Calculated properties

Calculations on ordered Ba0.5Sr0.5Fe2O4 (Cmc21, no. 36) with r2SCAN+U yield an EFG V_zz (Ba) of 4.25 ×10²¹ V/m², a barium electric field gradient (EFG) asymmetry parameter of 0.09, an unsigned quadrupole coupling constant (QCC) of Ba of 24.3 MHz, a highest ν_NQR(Ba) of 12.2 MHz, an EFG V_zz (Sr) of -7.28 ×10²¹ V/m² and a strontium electric field gradient (EFG) asymmetry parameter of 0.40.